Relaxed structures from a DFT study of interstitial Zn at the Al core of the 30° Shockley partial in AlP (F-43m)

They can include metastable forms and reference structures, such as a clean host or a free molecule. Learned potentials proposed many of the starting structures, and made any amorphous part.

The defect in the dipole's cell (Al288P288Zn), relaxed in r2SCAN:
577
Lattice="20.7067 -18.9869 0.9243 19.6401 18.9869 -0.847 0 0 15.4947" pbc="T T T"
P 12.065 9.072 -0.354
Al 27.739 9.875 -0.308
P 16.599 5.924 -0.197
P 23.32 5.916 -0.175
Al 18.84 6.707 -0.168
Al 25.549 6.704 -0.231
P 18.812 9.077 -0.18
P 25.517 9.073 -0.232
Al 14.315 9.865 -0.24
Al 21.05 9.862 -0.179
P 14.341 12.24 -0.215
Al 23.281 13.02 -0.174
Al 23.391 3.547 -0.121
Al 16.668 3.558 -0.133
P 21.051 12.234 -0.143
Al 16.588 13.031 -0.146
P 16.656 15.404 -0.056
P 23.305 15.392 -0.099
Al 14.694 0.404 0.04
Al 21.283 0.388 0.025
Al 18.904 16.208 -0.04
P 12.531 -0.443 0.128
Al 25.951 -2.764 0.218
Al 12.555 -2.817 0.274
P 28.259 -6.751 0.376
Al 10.357 -6.075 0.449
P 30.511 -3.626 0.442
Al 30.51 -5.98 0.525
P 10.394 -3.75 0.454
P 8.098 -6.756 0.57
Al 5.878 -2.792 0.683
Al 32.756 -2.741 0.744
P 5.93 -0.409 0.817
Al 3.772 0.429 0.922
P 39.807 -0.403 1.026
Al 37.587 0.4 1.091
P 33.022 -0.364 1.193
P 4.085 2.784 1.161
Al 6.361 3.551 1.227
P 6.417 5.921 1.329
Al 33.316 3.625 1.418
P 33.351 5.987 1.452
Al 8.679 6.68 1.506
P 9.252 -0.59 1.614
P 11.029 2.714 1.611
P 31.091 2.915 1.56
Al 28.882 6.764 1.592
P 28.867 9.124 1.612
Al 10.949 9.867 1.576
Al 13.27 3.546 1.724
Al 26.735 3.552 1.749
P 13.215 5.915 1.654
P 26.673 5.927 1.698
Al 15.462 6.707 1.729
P 15.446 9.078 1.707
Al 24.4 9.859 1.713
P 24.393 12.229 1.746
P 29.035 -0.452 1.816
P 17.796 2.762 1.825
P 24.513 2.758 1.819
Al 20.033 3.549 1.833
P 19.964 5.918 1.775
Al 22.199 6.704 1.762
P 22.168 9.074 1.754
Al 17.69 9.867 1.756
P 17.705 12.24 1.791
Al 19.944 13.03 1.805
Al 24.652 0.388 1.929
P 19.999 15.403 1.889
Al 22.234 16.207 1.865
P 15.721 -0.397 2.03
P 22.426 -0.405 1.965
Al 11.358 0.386 1.983
Al 17.944 0.397 1.981
P 18.09 -16.21 2.128
Al 20.324 -15.413 2.09
P 20.328 -3.556 2.105
Al 15.851 -2.765 2.135
Al 22.564 -2.771 2.109
P 20.39 -13.041 2.167
Al 22.63 -12.254 2.177
Al 15.939 -12.229 2.224
P 15.941 -9.861 2.249
P 22.651 -9.881 2.205
Al 18.174 -9.08 2.206
Al 24.896 -9.098 2.249
P 18.151 -6.71 2.19
P 24.885 -6.725 2.222
Al 20.386 -5.926 2.174
P 13.633 -3.568 2.232
P 27.079 -3.566 2.202
Al 31.074 0.645 2.192
Al 13.674 -5.939 2.27
Al 27.133 -5.937 2.291
Al 9.222 -2.895 2.305
Al 29.328 -2.78 2.264
P 29.407 -9.922 2.389
Al 11.466 -9.104 2.376
P 11.453 -6.741 2.409
P 31.684 -6.745 2.469
Al 6.978 -5.976 2.517
Al 33.927 -5.932 2.636
P 6.996 -3.61 2.57
Al 7.241 0.397 2.626
P 33.964 -3.556 2.69
Al 36.231 -2.781 2.806
P 2.747 -0.404 2.87
Al 0.535 0.406 2.925
P 36.464 -0.41 3.004
Al 34.262 0.418 3.135
P 7.543 2.717 3.148
P 34.402 2.798 3.329
Al 32.237 6.754 3.409
Al 9.825 3.46 3.485
Al 30.033 3.682 3.53
P 9.819 5.852 3.47
P 29.992 6.033 3.522
P 12.071 9.062 3.533
Al 12.067 6.681 3.576
Al 25.553 6.713 3.637
P 25.523 9.084 3.639
Al 14.316 9.87 3.634
Al 27.748 9.89 3.56
P 27.86 2.749 3.67
P 14.406 2.754 3.7
Al 16.656 3.545 3.745
Al 23.389 3.55 3.748
P 16.593 5.915 3.679
P 23.325 5.921 3.695
Al 18.837 6.704 3.707
P 18.814 9.076 3.693
Al 21.053 9.866 3.695
P 14.336 12.248 3.659
P 21.063 12.24 3.73
Al 16.584 13.034 3.731
Al 23.297 13.033 3.699
Al 27.98 0.357 3.79
P 21.163 2.759 3.777
P 16.637 15.407 3.817
P 23.355 15.41 3.772
Al 18.885 16.206 3.835
P 19.087 -0.401 3.911
P 25.75 -0.407 3.892
Al 14.538 0.395 3.934
Al 21.305 0.391 3.89
P 21.432 -16.207 4.021
Al 23.678 -15.411 4.03
Al 19.205 -2.768 4.034
P 12.278 -0.407 4.049
Al 16.986 -15.404 4.082
P 17.043 -13.03 4.147
P 23.75 -13.04 4.116
Al 19.276 -12.243 4.112
P 19.289 -9.87 4.141
Al 21.528 -9.086 4.138
P 21.51 -6.715 4.12
Al 17.033 -5.928 4.129
Al 23.752 -5.933 4.145
P 16.979 -3.56 4.066
P 23.694 -3.563 4.071
Al 25.933 -2.769 4.104
Al 26 -12.255 4.18
P 26.033 -9.879 4.198
Al 14.826 -9.086 4.198
P 14.806 -6.72 4.19
Al 12.491 -2.772 4.153
P 12.6 -9.877 4.282
Al 28.286 -9.091 4.3
P 28.298 -6.703 4.251
Al 10.303 -5.914 4.329
Al 30.547 -5.875 4.348
P 10.255 -3.506 4.342
P 30.578 -3.475 4.256
P 8.091 -6.731 4.442
Al 5.954 -2.788 4.551
Al 32.872 -2.754 4.647
P 6.225 -0.412 4.643
Al 3.959 0.398 4.769
Al 31.128 0.649 4.78
P 39.75 -0.405 4.911
Al 37.536 0.4 4.976
P 4.119 2.768 5.027
P 33.194 -0.426 5.07
Al 6.382 3.544 5.083
P 6.428 5.919 5.191
Al 33.338 3.643 5.287
P 33.357 6.001 5.333
P 31.131 2.912 5.447
Al 8.685 6.688 5.371
Al 10.943 9.898 5.438
P 10.985 2.685 5.511
P 13.206 5.894 5.536
Al 28.875 6.775 5.469
P 28.864 9.132 5.484
Al 13.247 3.519 5.61
Al 26.726 3.553 5.593
P 19.966 5.917 5.647
P 26.669 5.929 5.564
Al 15.456 6.698 5.603
Al 22.201 6.702 5.633
P 15.444 9.073 5.579
P 22.168 9.072 5.627
Al 17.689 9.864 5.628
Al 24.399 9.856 5.585
P 24.389 12.224 5.624
P 29.182 -0.361 5.741
P 17.802 2.761 5.695
P 24.504 2.76 5.687
Al 20.037 3.548 5.705
P 17.707 12.237 5.662
Al 19.947 13.031 5.674
Al 22.239 16.212 5.723
P 15.739 -0.403 5.84
P 22.406 -0.406 5.847
Al 17.956 0.396 5.823
Al 24.623 0.39 5.809
P 20.003 15.404 5.751
P 18.082 -16.21 6.002
Al 20.316 -15.41 5.966
P 20.388 -13.037 6.041
P 20.323 -3.557 5.987
Al 15.852 -2.771 5.99
Al 22.557 -2.772 5.988
Al 15.945 -12.223 6.1
Al 22.628 -12.243 6.051
P 15.943 -9.856 6.13
P 22.656 -9.87 6.078
Al 18.175 -9.077 6.083
Al 24.903 -9.085 6.124
P 18.15 -6.708 6.07
P 24.901 -6.71 6.095
Al 13.678 -5.945 6.126
Al 20.385 -5.926 6.052
P 13.635 -3.576 6.063
P 27.121 -3.536 6.069
Al 29.37 -2.702 6.118
Al 11.236 0.376 6.069
Al 11.465 -9.106 6.216
P 11.454 -6.745 6.213
Al 27.149 -5.913 6.163
P 29.41 -9.911 6.259
P 31.667 -6.7 6.32
Al 6.974 -5.986 6.403
Al 9.194 -2.889 6.406
Al 33.925 -5.933 6.518
P 6.973 -3.625 6.483
P 33.97 -3.559 6.611
Al 36.237 -2.773 6.691
P 2.773 -0.396 6.673
Al 7.117 0.421 6.715
Al 0.554 0.407 6.753
P 36.43 -0.4 6.914
Al 34.212 0.422 7.027
P 7.504 2.756 7.044
P 9.205 -0.581 7.086
P 34.399 2.795 7.2
P 9.811 5.871 7.345
Al 32.229 6.774 7.281
Al 9.801 3.483 7.372
Al 30.002 3.655 7.373
P 29.994 6.015 7.385
Al 12.061 6.696 7.444
P 12.066 9.082 7.396
Al 27.738 9.877 7.436
P 27.824 2.786 7.537
Al 25.548 6.707 7.508
P 25.516 9.075 7.512
Al 14.318 9.87 7.507
P 14.342 12.246 7.533
Al 27.981 0.419 7.621
P 14.432 2.756 7.57
Al 23.389 3.547 7.623
Al 16.669 3.557 7.615
P 16.6 5.923 7.551
P 23.32 5.917 7.57
Al 18.842 6.707 7.579
P 18.814 9.077 7.567
Al 21.051 9.862 7.569
P 21.052 12.234 7.605
Al 16.591 13.033 7.602
Al 23.282 13.02 7.573
P 23.305 15.392 7.648
P 25.765 -0.395 7.742
P 21.16 2.757 7.654
P 16.655 15.406 7.688
Al 18.905 16.209 7.707
P 19.053 -0.397 7.791
Al 14.695 0.403 7.788
Al 21.281 0.389 7.77
P 21.44 -16.207 7.886
Al 23.688 -15.411 7.891
P 16.961 -3.552 7.943
P 23.708 -3.556 7.939
Al 19.191 -2.765 7.91
P 12.532 -0.443 7.876
Al 16.985 -15.41 7.957
P 17.044 -13.034 8.022
P 23.755 -13.039 7.981
Al 26.007 -12.262 8.048
Al 19.276 -12.244 7.987
P 19.294 -9.871 8.014
Al 21.532 -9.084 8.013
P 21.518 -6.713 7.993
Al 17.022 -5.923 8.004
Al 23.76 -5.927 8.017
Al 12.555 -2.817 8.021
Al 25.95 -2.757 7.969
P 26.036 -9.883 8.069
Al 14.815 -9.077 8.073
P 14.79 -6.708 8.067
P 28.296 -6.702 8.125
P 30.562 -3.47 8.129
P 12.58 -9.846 8.157
Al 28.286 -9.09 8.174
Al 10.357 -6.074 8.195
Al 30.543 -5.867 8.225
P 10.395 -3.749 8.201
P 8.098 -6.754 8.316
Al 5.879 -2.791 8.43
Al 32.834 -2.726 8.545
P 5.931 -0.408 8.564
Al 3.774 0.431 8.67
P 39.81 -0.402 8.773
Al 37.59 0.399 8.835
P 33.007 -0.362 8.911
P 4.087 2.787 8.909
Al 6.363 3.556 8.974
Al 33.316 3.637 9.15
P 6.419 5.927 9.076
P 33.351 5.997 9.196
P 31.085 2.949 9.297
Al 8.681 6.69 9.252
Al 28.879 6.775 9.335
Al 10.942 9.901 9.312
P 9.253 -0.59 9.362
P 11.03 2.715 9.357
P 13.216 5.916 9.4
P 26.669 5.942 9.44
P 28.866 9.132 9.358
Al 13.27 3.547 9.472
Al 26.725 3.571 9.484
P 19.966 5.918 9.523
Al 15.464 6.707 9.475
Al 22.201 6.704 9.509
P 15.448 9.078 9.453
P 22.169 9.074 9.501
Al 17.691 9.867 9.503
Al 24.401 9.859 9.46
P 17.705 12.24 9.54
P 24.394 12.229 9.493
P 29.002 -0.416 9.58
P 17.798 2.762 9.573
P 24.51 2.761 9.565
Al 20.034 3.549 9.581
Al 19.944 13.03 9.553
P 19.999 15.404 9.636
Al 22.234 16.207 9.612
P 22.42 -0.403 9.711
Al 11.359 0.387 9.73
Al 17.945 0.397 9.729
Al 24.644 0.391 9.674
Al 20.327 -15.412 9.837
P 15.722 -0.397 9.778
Al 31.059 0.665 9.836
P 18.094 -16.211 9.873
P 20.392 -13.039 9.914
Al 22.633 -12.25 9.924
P 18.152 -6.709 9.937
Al 20.388 -5.924 9.921
P 20.329 -3.555 9.853
P 27.096 -3.553 9.946
Al 15.852 -2.765 9.882
Al 22.566 -2.77 9.858
Al 15.94 -12.226 9.969
P 15.942 -9.859 9.996
P 22.656 -9.877 9.952
Al 18.175 -9.078 9.953
Al 24.901 -9.091 9.996
P 24.894 -6.718 9.969
Al 13.674 -5.938 10.018
Al 27.141 -5.925 10.04
P 13.633 -3.567 9.98
Al 29.337 -2.732 9.997
P 29.409 -9.908 10.136
Al 11.466 -9.099 10.124
Al 9.223 -2.895 10.052
P 11.453 -6.738 10.157
P 31.667 -6.696 10.194
Al 6.979 -5.976 10.264
P 6.996 -3.61 10.317
Al 33.925 -5.927 10.385
Al 7.242 0.398 10.373
P 33.971 -3.552 10.477
Al 36.24 -2.779 10.555
P 2.748 -0.404 10.616
P 36.462 -0.408 10.749
Al 0.536 0.407 10.671
Al 34.256 0.408 10.81
P 7.543 2.718 10.895
P 34.396 2.789 11.053
Al 9.825 3.462 11.23
P 9.818 5.854 11.214
Al 32.239 6.759 11.155
Al 30.028 3.707 11.269
P 29.99 6.052 11.266
Al 12.064 6.689 11.316
P 12.065 9.074 11.267
Al 27.748 9.89 11.31
P 14.407 2.754 11.446
P 27.847 2.795 11.411
P 16.594 5.915 11.426
P 23.325 5.922 11.444
Al 25.552 6.717 11.386
P 18.815 9.076 11.441
P 25.523 9.087 11.388
Al 14.314 9.868 11.378
Al 21.053 9.865 11.443
P 14.331 12.243 11.405
Al 23.298 13.031 11.446
Al 27.935 0.419 11.517
P 21.164 2.76 11.526
Al 16.657 3.546 11.493
Al 23.39 3.551 11.496
Al 18.837 6.704 11.454
P 21.063 12.24 11.478
Al 16.579 13.032 11.478
P 23.354 15.409 11.52
P 25.735 -0.405 11.639
Al 21.305 0.392 11.639
P 16.638 15.406 11.566
Al 18.885 16.206 11.582
P 19.087 -0.401 11.659
Al 14.539 0.395 11.681
P 21.432 -16.207 11.768
Al 16.981 -15.407 11.82
Al 23.679 -15.41 11.778
P 16.98 -3.559 11.814
P 23.704 -3.559 11.816
Al 19.205 -2.768 11.781
P 12.278 -0.406 11.796
P 17.042 -13.032 11.892
P 23.751 -13.039 11.864
Al 26.001 -12.254 11.928
Al 19.275 -12.244 11.858
P 19.29 -9.87 11.887
P 26.034 -9.877 11.945
Al 14.827 -9.084 11.945
Al 21.529 -9.085 11.885
P 14.806 -6.718 11.937
P 21.513 -6.713 11.866
Al 17.034 -5.927 11.876
Al 23.756 -5.929 11.892
Al 12.491 -2.772 11.901
Al 25.949 -2.766 11.858
P 12.601 -9.873 12.029
P 28.299 -6.698 12
P 30.57 -3.463 11.999
Al 28.286 -9.086 12.051
Al 10.304 -5.913 12.078
Al 30.546 -5.864 12.105
P 10.255 -3.506 12.09
P 8.092 -6.73 12.191
Al 5.954 -2.789 12.299
Al 32.846 -2.734 12.435
P 6.224 -0.413 12.39
Al 31.104 0.721 12.403
Al 3.958 0.396 12.516
P 39.747 -0.404 12.655
Al 37.534 0.404 12.72
P 33.181 -0.382 12.793
P 4.117 2.765 12.774
Al 6.38 3.541 12.83
P 6.426 5.915 12.937
Al 33.342 3.635 13.022
P 33.36 5.995 13.076
Al 8.683 6.682 13.117
P 31.125 2.935 13.187
Al 28.877 6.775 13.223
P 28.865 9.132 13.235
Al 10.941 9.891 13.182
P 10.984 2.685 13.258
Al 26.722 3.564 13.349
P 13.203 5.897 13.277
P 26.668 5.937 13.316
Al 15.454 6.698 13.349
P 15.442 9.072 13.325
Al 24.399 9.855 13.335
P 17.802 2.762 13.443
P 24.505 2.761 13.437
Al 13.246 3.521 13.355
P 19.967 5.917 13.396
Al 22.201 6.702 13.382
P 22.168 9.072 13.375
Al 17.687 9.863 13.375
P 17.705 12.237 13.408
P 24.389 12.223 13.373
Al 19.945 13.03 13.421
P 29.167 -0.345 13.456
Al 20.038 3.549 13.454
P 20.002 15.404 13.499
Al 22.238 16.211 13.47
P 15.739 -0.403 13.588
P 22.405 -0.406 13.596
Al 17.956 0.396 13.571
Al 24.622 0.392 13.562
P 18.076 -16.208 13.747
Al 20.313 -15.41 13.712
P 20.326 -3.557 13.733
Al 15.852 -2.77 13.738
Al 22.561 -2.773 13.734
P 20.386 -13.037 13.788
Al 15.946 -12.223 13.845
Al 22.626 -12.244 13.798
P 22.654 -9.871 13.825
Al 18.176 -9.078 13.83
P 18.151 -6.708 13.817
P 24.899 -6.71 13.841
Al 20.386 -5.926 13.798
P 13.635 -3.576 13.811
P 27.138 -3.53 13.82
Al 11.235 0.376 13.815
P 15.944 -9.857 13.876
Al 24.901 -9.086 13.871
Al 13.678 -5.945 13.874
Al 27.147 -5.911 13.912
Al 29.422 -2.728 13.917
P 29.408 -9.92 14.005
Al 11.467 -9.106 13.965
P 11.455 -6.746 13.961
P 31.657 -6.712 14.076
Al 6.974 -5.987 14.151
P 6.973 -3.626 14.231
Al 9.194 -2.89 14.154
Al 33.918 -5.944 14.266
P 33.972 -3.575 14.357
Al 36.233 -2.784 14.443
P 2.769 -0.397 14.42
Al 0.55 0.405 14.5
Al 7.116 0.419 14.463
Zn 31.423 -1.023 14.652
P 36.438 -0.409 14.659
P 9.204 -0.581 14.833
Al 34.237 0.432 14.785
P 7.503 2.754 14.791
P 34.397 2.801 14.95
Al 32.232 6.765 15.029
Al 9.8 3.48 15.119
Al 30.006 3.642 15.136
P 9.81 5.867 15.092
P 29.998 6.004 15.136
Al 12.061 6.69 15.19
P 14.43 2.758 15.316
P 27.826 2.781 15.286
Al 27.986 0.416 15.372
P 21.161 2.757 15.402
P 19.054 -0.398 15.539
P 25.771 -0.399 15.489
P 21.434 -16.21 15.632
Al 23.682 -15.418 15.638
Al 16.985 -15.407 15.706
P 23.746 -13.048 15.728
Al 19.275 -12.244 15.735
P 21.516 -6.714 15.74
P 16.961 -3.553 15.689
P 23.707 -3.558 15.686
Al 19.192 -2.765 15.656
P 17.043 -13.032 15.77
Al 25.998 -12.277 15.795
P 19.293 -9.872 15.762
P 26.019 -9.904 15.817
Al 14.815 -9.079 15.82
Al 21.53 -9.085 15.76
P 14.79 -6.71 15.814
Al 17.022 -5.924 15.751
Al 23.758 -5.929 15.764
P 12.581 -9.854 15.904
Al 28.267 -9.124 15.92
